{"compound": "SnSSe", "system": "2D sheet, ΔL/L0 = +2.25% along the in-plane direction orthogonal to a shortest lattice vector, other dimensions clamped", "method": "rev-vdW-DF2", "hole mass (harmonic mean over directions) [m_e]": 0.385, "energy relative to the unstrained cell [meV/atom]": 3.994, "uniaxial stress, positive in tension [N/m]": 1.334}
{"compound": "In2Ga2AlN5", "space_group": "Imm2", "system": "+2% biaxial strain in the (001) plane, other dimensions held", "method": "LDA", "hole mass (harmonic mean over directions) [m_e]": 0.240}